DFT results

Compound  Symmetry  Case  Theory  Remark  Relative formation energy of B (most stable site = 0) under extreme Si-rich conditions, at which a native defect forms at no energy cost [eV]
molybdenum disilicide (MoSi2)  I4/mmm, No. 139  boron substitutional on silicon (B_Si)  RPBE  not checked against measurements  1.21